{"compound": "dissociation of adsorbed CH₂N into adsorbed HCN and H on Ni(111)", "method": "r2SCAN+rVV10//rev-vdW-DF2", "remark": "the same calculation in rev-vdW-DF2 missed its lab check", "activation barrier relative to the adsorbed reactant [eV]": 0.87}
{"compound": "the gas-phase reaction Te(iPr)2 + NH3 → Te(iPr)(NH2) + C3H8", "method": "CCSD(T)//PBE0-D3(BJ)", "remark": "not checked against measurements", "reaction enthalpy at 298 K [kJ/mol]": 26.5}
{"compound": "gaseous TaCl3(NH2)⁻", "system": "singlet, anion of: amidotrichlorotantalum", "method": "PBE0-D3(BJ)//ωB97X-D3(BJ)", "singlet-to-triplet electronic energy change [eV]": 0.05}
{"compound": "Cl⁻ + AsOCl dissociation channel of isolated AsOCl₂⁻", "method": "ωB97M-V//ωB97X-D3(BJ)", "remark": "not checked against measurements", "D(0 K) [eV]": 1.91}
{"compound": "rhombohedral YOF", "space_group": "R-3m", "system": "Ta on Y's site", "method": "DD-RSH-CAM", "free-to-bound emission linewidth at 300 K (hole capture in charge state +1) [eV]": 0.85}
{"compound": "amorphous In-Ga-Zn oxide (In:Ga:Zn = 3:1:1)", "system": "O atom (of those within 4 Å) whose 1s level changes most at an O vacancy holding one H (charge -1; with two electrons trapped on metals)", "method": "HSE06 on r2SCAN geometries", "remark": "such values missed their lab check; a learned potential made the glass; most sites may ionize in a larger cell; some sites include a lasting rearrangement of the glass; most sites are probably less stable than at charge +1", "mean absolute nuclear quadrupole coupling constant C_Q of oxygen-17 across 9 sites [MHz]": 3.80, "minimum absolute nuclear quadrupole coupling constant C_Q of oxygen-17 among 9 sites [MHz]": 2.04, "largest absolute ¹⁷O NQCC (C_Q) of 9 oxygen sites [MHz]": 5.37, "¹⁷O NQCC (C_Q) magnitude scatter (1σ, N = 9 sites) [MHz]": 1.21}
{"compound": "CH₃OH/NiSi₂(111) (Si-terminated)", "method": "rev-vdW-DF2", "remark": "this method missed its lab check", "E_ads (negative if bound) [eV]": -0.48, "reaction energy to form it from the gases CH₄, H₂O and H₂ [eV]": 0.70}
{"compound": "aqueous [Sb(C2H4NO2)(OH)3]⁻", "system": "seesaw, singlet, ligand bound by 1 amine N; ligand, in any protonation state: glycinate", "method": "ωB97M-V/SMD//B3LYP-D4 with 12 explicit outer waters", "total IAO charge of the explicit outer hydration shell [e]": -0.46}
{"compound": "the reaction CCHCHCHC* → CCHCCHC* + H* on Ru(0001)", "method": "harmonic transition-state theory on rev-vdW-DF2", "remark": "this method missed its lab check on barriers", "log10 k_fwd (s⁻¹) at 200 °C": 2.6, "log10 k_fwd (s⁻¹) at 300 °C": 4.5, "log10 k_fwd (s⁻¹) at 400 °C": 5.8, "log10 of the backward rate constant in site⁻¹ s⁻¹ at 300 °C and unit coverages": 8.0}
{"compound": "dissociation of adsorbed CH₃NH into adsorbed CH₃N and H on Co(0001)", "method": "harmonic transition-state theory on rev-vdW-DF2", "remark": "this method missed its lab check on barriers", "log10 k_fwd (s⁻¹) at 200 °C": 9.2, "log10 k_fwd (s⁻¹) at 300 °C": 10.0, "log10 k_fwd (s⁻¹) at 400 °C": 10.5, "log10 of the backward rate constant in site⁻¹ s⁻¹ at 300 °C and unit coverages": 3.1}
{"compound": "RuO⁻ + O dissociation channel of electron attachment to an isolated RuO₂ molecule", "method": "ωB97M-V//ωB97X-D3(BJ)", "remark": "not checked against measurements", "thermochemical threshold E_th(0 K) [eV]": 3.91}
{"compound": "amorphous multicomponent oxide with In, Ga and Zn cations in a mole ratio of 1:3:2", "system": "metal atom (of those within 4 Å) whose 1s level changes most at an O vacancy (charge +2)", "method": "LAK ΔSCF on r2SCAN geometries", "remark": "not checked against measurements; a learned potential made the glass; without the cell's charged background, about 0.2 eV higher per unit of positive charge; most sites include a lasting rearrangement of the glass", "Zn 2p XPS binding-energy shift from the element's average in the defect-free film (mean over 9 Zn-occupied sites) [eV]": 0.28, "Zn 2p binding energy minus its mean value in the defect-free film (minimum over 9 Zn sites) [eV]": -0.62, "Zn 2p binding energy minus its mean over Zn atoms in the defect-free film, highest of 9 sites where the atom in question is Zn [eV]": 1.25, "mean Zn 2p binding energy of the 3 sites bound to 3 O minus that of all Zn atoms in the defect-free film [eV]": 0.80, "mean Zn 2p binding energy of the 4 sites bound to 4 O minus that of all Zn atoms in the defect-free film [eV]": -0.16}